DFT results

Crystal & Symmetry & Theory & Result \\
\hline
Ba2InSn6 & P-3m1 & r²SCAN & average Ba Bader charge 1.23 e; average In Bader charge 0.04 e; average Sn Bader charge -0.42 e \\
Ba3Fe2Ge4O14 & C2 & r²SCAN+U & Ge–O nearest-neighbor distance 1.71 Å; Fe–O nearest-neighbor distance 1.84 Å; Ba–O nearest-neighbor distance 2.58 Å \\
ScHf2Pt2 & P4/mbm & r²SCAN & Sc 3d partial density of states at the Fermi level per eV per Sc atom 1.24; Hf 5d partial density of states at the Fermi level per eV per Hf atom 0.77; Pt 5d partial density of states at the Fermi level per eV per Pt atom 0.17 \\
RbCdAsF6 & P312 & r²SCAN & DOS effective mass m_d* of the conduction band 15 m_e; conduction band effective density of states N_c at room temperature 1.4e+21 cm⁻³; gap to the next-higher conduction band 0.54 eV; hole effective mass 11 m_e; m_h* (DOS) 15 m_e; valence band effective density of states N_v at room temperature 1.5e+21 cm⁻³ \\